Cd3PClI2 (space group Pm) / HSE12s / volume: 34.7 Å³/atom
Sn2SiC (space group No. 156) / optPBE-vdW / formation energy: 0.45 eV/atom
Al3PAsSb (space group No. 8), applied [010]–[001] shear of +4.5% / HSE06 / theoretical smallest direct gap: 1.413 eV / energy relative to the unstrained cell: 6.751 meV/atom / shear stress: 1.995 GPa
Ba2Ga3Si (space group No. 191), (11-20) biaxial strain, ε = -2% / r2SCAN / lattice constant a: 8.554 Å / lattice constant c: 5.028 Å / density: 5.263 g/cm³ / mean distance to the nearest neighbour: 2.807 Å / shortest distance from Ba to its first shell of neighbours: 3.500 Å / longest distance from Ba to its first shell of neighbours: 3.568 Å
CsSnBr3 (space group I4/mcm) / r2SCAN / volume: 39.2 Å³/atom
TaPO5 (space group No. 129) / LAK / theoretical smallest direct gap: 4.961 eV
Zn3CoN (space group P4/mmm), +2% uniaxial strain along [001], other dimensions held / PBEsol / lowest optical phonon at the zone centre (negative if imaginary): -120.3 cm⁻¹
antiperovskite Mn3PtN (space group Pm-3m) / HSE06 (remark: not the ground state; without LO-TO splitting) / highest zone-center phonon frequency: 587 cm-1
Ca4CdCuO6 (space group No. 12) / HSE06 (remark: doubtful) / hole mass (harmonic mean over directions): 1.641 m_e
BaCa3CdTe5 (space group No. 8) / r2SCAN / formation energy: -1.61 eV/atom
SrCaHgP2 (space group Cmc21) / HSE06 / theoretical band gap: 1.20 eV
Fe3In (space group Pm-3m) / rSCAN / density of states within about 0.2 eV of the Fermi level: 0.569 states/eV per atom / mean Fermi velocity: 3.987 10⁵ m/s / spin polarisation near the Fermi level: -36.33 % / largest spin moment on one atom: 2.685 μB
YCuTeS (space group Cm) / PET-MAD-S 1.6 (machine-learned potential) / bulk modulus: 65 GPa
Li2GaVO4 (space group No. 82) / MACE-MPA-0 (machine-learned potential) / volume: 11.6 Å³/atom
LaIrAl5 (space group No. 123) / PET-OMAD-S (machine-learned potential) (remark: without LO-TO splitting) / highest zone-center phonon frequency: 369 cm-1
CaMg3Se4 (space group Pm-3m) / PBEsol / hole mass (harmonic mean over directions): 0.320 m_e / shear modulus (Hill average): 40.06 GPa / Young's modulus (Hill average): 98.54 GPa / highest zone-centre vibration of the computed cell: 264.6 cm⁻¹ / energy of mixing from MgSe and CaSe in the Fm-3m structure: 47.82 meV/atom / Poisson's ratio (Hill average): 0.230
Sr3SSe2 (space group No. 164), P = 1 GPa / r2SCAN / change in volume: -2.015 %
Mg2Y2LuIn (space group No. 164), (0001) biaxial strain, ε = -0.75% / HSE06 / volume: 26.1 Å³/atom
Sr2Pb (space group No. 225) / PBEsol / bulk modulus: 25 GPa
AlGaPN (space group No. 119) / PBEsol / density of states within about 0.4 eV of the Fermi level: 0.312 states/eV per atom / highest zone-centre vibration of the computed cell: 488.7 cm⁻¹
KNdSe2 (space group No. 166) / TASK / theoretical band gap: 0.00 eV
CaPtGe (space group No. 194) / HISS+SOC / theoretical band gap: 0.00 eV
Hg5Se3Te2 (space group Imm2) / PBEsol (remark: without LO-TO splitting) / highest zone-center phonon frequency: 169 cm-1
CdZn2S3 (space group No. 119) / r2SCAN / volume: 21.4 Å³/atom
BaGeS2 (space group No. 6) / r2SCAN / density: 4.292 g/cm³ / mean distance to the nearest neighbour: 2.544 Å / lattice constant a: 4.454 Å / lattice constant b: 4.172 Å / lattice constant c: 5.954 Å / β of the conventional cell: 106.6 °
HgSiSbH (space group No. 156) / r²SCAN+rVV10 / formation energy: 0.18 eV/atom
Li2AgCl3 (space group Immm) / PBEsol / mean electron effective mass: 0.41 m_e
WNi3Zn2 (space group No. 123) / PBEsol / phonon-limited resistivity at 300 K: 11.6 μΩ cm
V5Al (space group Cmmm) / PBEsol / bulk modulus: 179 GPa
BaMg2S3 (space group No. 71) / HSEsol / theoretical band gap: 2.81 eV
ScGe (scandium monogermanide) (space group No. 63), (001) biaxial strain, ε = +1.6% / PET-MAD-S 1.6 (machine-learned potential) (remark: without LO-TO splitting) / highest zone-center phonon frequency: 256 cm-1
Ti4C3N (space group No. 221) / PBEsol / phonon-limited resistivity at 300 K: 14.8 μΩ cm